Simulation summary

tetragonal Zr₂FeIr₂CuAl₂ (space group P-4m2) / r2SCAN meta-GGA / states at Fermi level with spin-orbit coupling: 0.52 per eV per atom / cohesive energy with spin-orbit coupling: 5.64 eV/atom
cubic HfZrMoNi (space group F-43m) / r2SCAN meta-GGA / states at Fermi level with spin-orbit coupling: 0.50 per eV per atom
tetragonal Sc₂NiPt (space group P4/mmm) / r2SCAN meta-GGA / states at Fermi level with spin-orbit coupling: 0.61 per eV per atom / cohesive energy with spin-orbit coupling: 5.32 eV/atom
orthorhombic Sr₂Pt₄Zn₅ (space group Fmmm) / r2SCAN meta-GGA / states at Fermi level with spin-orbit coupling: 0.22 per eV per atom
cubic La₂₁V₈C₁₂Bi₇ (space group Fm-3m) / r2SCAN meta-GGA / states at Fermi level with spin-orbit coupling: 0.30 per eV per atom
Rb4CuSb2Cl12 (space group C2/m) / r²SCAN+U+rVV10 / states at Fermi level with spin-orbit coupling: 0.11 per eV per atom
monoclinic Y₆Te₅Se (space group C2/m) / r²SCAN+rVV10 / states at Fermi level with spin-orbit coupling: 0.29 per eV per atom
orthorhombic La₃Au₄Zn₄ (space group Immm) / r2SCAN meta-GGA / states at Fermi level with spin-orbit coupling: 0.57 per eV per atom